{"compound": "Ti2NbIn", "space_group": "Fm-3m", "method": "PET-OMat-S (machine-learned potential)", "aggregate compressional wave velocity VP [km s⁻¹]": 4.922, "transverse wave speed cT in a polycrystalline solid [km s⁻¹]": 2.249, "Debye temperature ΘD from the average sound velocity [K]": 287.0}
{"compound": "RhCdIn", "space_group": "Imma", "method": "HSE06", "aggregate compressional wave velocity VP [km s⁻¹]": 4.374, "transverse wave speed cT in a polycrystalline solid [km s⁻¹]": 2.350, "Debye temperature ΘD from the average sound velocity [K]": 283.5}